Pd2NiNb3Ti6 (Cmmm) (applied [100]–[001] shear of +1.12%) was studied in r2SCAN meta-GGA, where its lowest optical phonon at the zone centre (negative if imaginary) equals 81.62 cm⁻¹.

Within r2SCAN meta-GGA, WIn2SbO8 (Cmmm) is found to have a lowest optical phonon at the zone centre (negative if imaginary) of 102.4 cm⁻¹.

Within HSE06 hybrid DFT, InPdPtSc (F-43m) is found to have a lowest optical phonon at the zone centre (negative if imaginary) of 79.03 cm⁻¹.

Ir4TiHf3 (Imm2) ((100)-plane biaxial strain: -0.5%) was studied in GGA-PBEsol, where its lowest optical phonon at the zone centre (negative if imaginary) equals 68.20 cm⁻¹.

Within HSE06 hybrid DFT, Na3BrF2 (P-3m1) is found to have a lowest optical phonon at the zone centre (negative if imaginary) of 80.61 cm⁻¹.

Within GGA-PBEsol, Mg2Si2PSb3 (C2) is found to have a lowest optical phonon at the zone centre (negative if imaginary) of 48.89 cm⁻¹.

Within GGA-PBEsol, Cu2ThK2S4 (C2/m) (external pressure of 3 GPa) is found to have a lowest optical phonon at the zone centre (negative if imaginary) of 79.78 cm⁻¹.

Within DFT-LDA, Al2NP (P3m1) is found to have a lowest optical phonon at the zone centre (negative if imaginary) of 75.28 cm⁻¹.

MnNa3H6 (R-3) ((11-20)-plane biaxial strain: -3.6%) was studied in CHGNet 0.3.0 (machine-learned potential), where its lowest optical phonon at the zone centre (negative if imaginary) equals -166.8 cm⁻¹.

Within HSE06 hybrid DFT, Pt2Ta (Cmcm) (applied [001]–[100] shear of +1.5%) is found to have a lowest optical phonon at the zone centre (negative if imaginary) of 49.31 cm⁻¹.

Pb3ZnSe2Te2 (R3m) was studied in PET-MAD-S 1.6 (machine-learned potential), where its lowest optical phonon at the zone centre (negative if imaginary) equals -25.62 cm⁻¹.

ZnCdSeTe (I2_12_12_1) (external pressure of 4 GPa) was studied in HSE06 hybrid DFT, where its lowest optical phonon at the zone centre (negative if imaginary) equals 40.16 cm⁻¹.

LaGe5 (Immm) ((100)-plane biaxial strain: +1.5%) was studied in PET-OMat-S (machine-learned potential), where its lowest optical phonon at the zone centre (negative if imaginary) equals 55.77 cm⁻¹.

Within r2SCAN meta-GGA, GaAlBAs3 (C2221) is found to have a lowest optical phonon at the zone centre (negative if imaginary) of 92.44 cm⁻¹, a mean lattice thermal conductivity at 300 K of 40.32 W/(m K) and a mean lattice thermal conductivity at 300 K with a single isotope of each element of 41.19 W/(m K).

B3N2P (I-4m2) (external pressure of 20 GPa) was studied in GGA-PBEsol, where its lowest optical phonon at the zone centre (negative if imaginary) equals 347.3 cm⁻¹, its mean lattice thermal conductivity at 300 K equals 336.9 W/(m K), its lattice thermal conductivity across the c axis at 300 K equals 376.1 W/(m K) and its mean lattice thermal conductivity at 300 K with a single isotope of each element equals 378.3 W/(m K).

Within GGA-PBEsol, Al2In3P5 (Imm2) is found to have a lowest optical phonon at the zone centre (negative if imaginary) of 58.26 cm⁻¹, a mean electronic relative permittivity of 9.810, a mean lattice thermal conductivity at 300 K of 25.12 W/(m K), a mean lattice thermal conductivity at 300 K with a single isotope of each element of 25.18 W/(m K) and a long-wavelength refractive index (mean over directions) of 3.132.